Simulation summary

- CoF4 (space group P1): r²SCAN+U calculated min. direct gap 1.18 eV